Computed values

Formula	Symmetry	Method	Remark	Formation energy [eV per atom]
As3 Ga1 In3 Sb1	Cm	r²SCAN	-	-0.32
Ti2VWN2	P4mm	r²SCAN	-	-0.59
Ag1 In2 Li1 S4	I-4	HSE06	-	-0.82
Ag1 O1 Se1 Y1	P4/nmm	MS-PBEl	-	-1.96
C1 Ga1 Hf1 Ta1	P-3m1	HSE06	doubtful: it includes the strain energy of another functional's geometry	-0.75
As1 N2 P1 V4	P-6m2	HSE06	-	-0.88
Ca1 S3 Sn2	P-3m1	RPA@r2SCAN	-	-1.12
C1 Hf1 N5 Ti5	P3m1	PBEsol	-	-1.74
Br6 Cu2 Te1	R-3	rev-vdW-DF2	-	-0.52
As8 Ca3 Ga4 Sr3	C2	r²SCAN	-	-1.04
Mg4 Se3 Te1	P6₃mc	r²SCAN	-	-1.36
Al1 As6 Ga4 Sc1	P3m1	PBEsol	-	-0.40
Cd2 Hg2 Se1 Te3	Pmm2	LDA	-	-0.27
ZrTiZnIn	P4mm	HSE06	-	-0.22
Ti3Ru3GeSi2	P-62m	optB86b-vdW	-	-0.71
Bi4Se4ICl3	Cm	rVV10	-	-0.71